We ran vdW-DF on Ge2SSe (space group Pmn21) (remark: doubtful) and found that its effective mass of electrons is 0.35 m₀.

When WMoS2Se2 (space group Cm) (+3.6% uniaxial strain along [001]) is calculated with GFN1-xTB (tight binding) (remark: doubtful), the effective mass of electrons is 0.94 m₀.

We ran PBEsol on CuAu-ordered AlGaN2 (space group P-4m2, No. 115) and found that its effective mass of electrons is 0.24 m₀.

When Y3CF5 (space group P-62m) (at 2 GPa) is calculated with r2SCAN (remark: doubtful), the effective mass of electrons is 0.53 m₀.

When alpha-bismuth(III) oxide (under biaxial strain of +3% in the (010) plane) is calculated with PBEsol, the effective mass of electrons is 0.70 m₀.

We ran PBEsol on AsF6KRb2 (space group Fm-3m, No. 225) (+0.75% [001]/[110] shear strain) (remark: doubtful: the k-points may have missed a band edge, or a crossing of bands) and found that its effective mass of electrons is 2.22 m₀.

We ran GLLB-SC on S5SeZn6 (space group P3m1, No. 156) (biaxially strained by -3% in the (0001) plane, cell otherwise fixed) and found that its effective mass of electrons is 0.20 m₀.

When Al2N6ScY3 (space group Pmmm, No. 47) is calculated with r2SCAN (remark: doubtful), the effective mass of electrons is 0.30 m₀.

We ran PBE+D3(BJ) on HfSSe3Sn (space group P3m1, No. 156) and found that its effective mass of electrons is 0.39 m₀.

When Ba3HfO9Sn2 (space group P4/mmm, No. 123) (under 3 GPa pressure) is calculated with PBEsol, the effective mass of electrons is 0.26 m₀.

We ran PBEsol on PbGeTi2O6 (space group P4/mmm) (at 20 GPa) (remark: doubtful) and found that its effective mass of electrons is 0.58 m₀.

We ran PBE on thortveitite (scandium disilicate) (space group C2/m, No. 12) (under biaxial strain of +1% in the (001) plane) and found that its effective mass of electrons is 2.10 m₀.